We ran r²SCAN on an O atom (neighbours Zn at 1.81 Å (which has 3 O), Ga at 1.84 Å (4 O), In at 2.07 Å (4 O); 2.31 Å from the defect) at an O vacancy (charge +2; the missing O was bonded to 2 In and 2 Zn; nearest metals In at 2.4 Å, Zn at 2.4 Å, Zn at 2.5 Å, In at 2.7 Å and Ga at 3.4 Å) in a-InGaZnO4 (low density, 5.24 g/cc) (remark: such values missed their lab check; a learned potential made the glass) and found that its ¹⁷O quadrupolar coupling constant C_Q is 6.19 MHz and its EFG asymmetry parameter η is 0.13.
We ran HSE06 on r2SCAN geometries on an O atom (bonded to 4 In; 2.72 Å from the defect) at interstitial H (charge -1; as H on metal; nearest metals In at 1.9 Å, In at 2.0 Å, In at 2.9 Å, In at 3.0 Å and In at 3.2 Å) in amorphous form of In2O3 (remark: such values missed their lab check; a learned potential made the glass; usually not the lowest form at this charge; the sign means little, as η is near 1) and found that its ¹⁷O quadrupolar coupling constant C_Q is 0.71 MHz.
When an O atom (bonded to 3 In and 1 Ga at 2.07 to 2.21 Å) in amorphous In-Ga-Zn oxide (In:Ga:Zn = 2:1:1) (defect-free, quenched sample 4) is calculated with r2SCAN with semicore states (remark: such values missed their lab check; a learned potential made the glass), the ¹⁷O quadrupolar coupling constant C_Q is 2.86 MHz.
When an O atom (bonded to 2 In and 1 Ga; 3.19 Å from the defect) at an O vacancy holding two H (charge +2; as one H on metal and a hydroxyl; the missing O was bonded to 2 In, 1 Ga and 1 Zn; nearest metals In at 1.6 Å, Ga at 2.4 Å, In at 2.5 Å, Zn at 2.8 Å and In at 3.7 Å) in amorphous oxide with a metal composition of In:Ga:Zn = 4:1:1 is calculated with LAK on r2SCAN geometries (remark: such values missed their lab check; a learned potential made the glass), the ¹⁷O quadrupolar coupling constant C_Q is 4.56 MHz.
When an O atom (bonded to 2 In, 1 Ga and 1 Zn; 3.22 Å from the defect) at interstitial H (charge -1; as a hydroxyl; nearest metals Ga at 2.4 Å, In at 2.4 Å, Zn at 2.5 Å, Zn at 2.7 Å and In at 3.1 Å) in amorphous oxide with a metal composition of In:Ga:Zn = 2:2:1 is calculated with HSE06 on r2SCAN geometries (remark: such values missed their lab check; a learned potential made the glass; metals trap two of the electrons, and in HSE06 such forms are almost never as stable as charge +1; includes a lasting rearrangement of the glass), the ¹⁷O quadrupolar coupling constant C_Q is 2.65 MHz.
We ran LAK on r2SCAN geometries on an O atom (bonded to 2 Ga and 1 Zn at 1.90 to 1.98 Å) in amorphous In-Ga-Zn oxide (In:Ga:Zn = 1:3:2) (defect-free, quenched sample 1) (remark: such values missed their lab check; a learned potential made the glass) and found that its ¹⁷O quadrupolar coupling constant C_Q is 4.42 MHz.
We ran HSE06 on r2SCAN geometries on an O atom (bonded to 1 In, 1 Ga and 2 Zn; 3.40 Å from the defect) at an O vacancy holding one H (charge +1; as H on metal; the missing O was bonded to 2 In and 1 Zn; nearest metals In at 1.8 Å, Zn at 1.9 Å, In at 2.1 Å, In at 3.3 Å and Zn at 3.4 Å) in amorphous oxide with a metal composition of In:Ga:Zn = 3:1:1 (remark: such values missed their lab check; a learned potential made the glass; includes a lasting rearrangement of the glass) and found that its ¹⁷O quadrupolar coupling constant C_Q is 1.02 MHz.